Calculated properties

PBEsol ΔSCF on r2SCAN+rVV10 geometries run on adsorbate-free cubic-phase TaN(100) with structural distortion, surface Ta atom (bonded to 5 N, and to Cl and Mo of the adsorbate; 0.4 Å below the adsorbate-free surface's top heavy atom) beside intact adsorbed MoOCl4, adsorption density 0.65 nm⁻² (remark: its lab check passed, but had no case like this; the thin slab distorts; the surface is metastable, as it has a lower form; partly dissociated, with a bond stretched by over 18%; the slab is probably too thin, so it may be 0.4 eV off; its calibration, in a metal, may not carry over; at best metastable, as a reacted form is lower) finished: Ta 4f7/2 core-level binding energy relative to EF (calibrated against one experimental peak) = 23.95 eV